Calculated properties

Formula  Space group  Case  Method  Remark  Result
GaAl6Sb7  R3m  neutral Sb vacancy (site 2 of 7), 42-atom cell  r2SCAN+rVV10  -  net spin moment of the cell 1 μB; largest spin moment on one atom 0.144 μB
In5Ga2P6As  R3m  neutral In vacancy (site 1 of 5), supercell size: 42 atoms  TM  doubtful: the moment doesn't fit the electron count, so bands are partly filled on this k-mesh  net spin moment of the cell 0.557 μB; largest spin moment on one atom 0.101 μB
Rb5SrK2Zn4Ge4  P1  near configuration  r2SCAN+rVV10  doubtful  net spin moment of the cell 0.000 μB
FeMoO4  F-43m  W substituting for Mo, 1 in 4  DFT-HSE06  -  net spin moment of the cell 16 μB; largest spin moment on one atom 3.625 μB
ScRhZn4  F-43m  neutral Rh vacancy, supercell size: 24 atoms  optB86b-vdW  doubtful  net spin moment of the cell 1 μB
BaSrAg2Sb2  P-3m1  neutral Sb vacancy, supercell size: 24 atoms  DFT-r2SCAN  doubtful: the moment doesn't fit the electron count, so bands are partly filled on this k-mesh  net spin moment of the cell 0.555 μB; largest spin moment on one atom 0.027 μB
Hg3Zn5S5Se3  P3m1  Br dopant on a Se site (next to 4 Hg), site fraction 1/9  DFT-HSE06  doubtful  net spin moment of the cell 0.500 μB; largest spin moment on one atom 0.033 μB
MnCl2Br2  P-1  neutral Mn vacancy, supercell size: 30 atoms  GAM  -  net spin moment of the cell 15 μB; largest spin moment on one atom 3.430 μB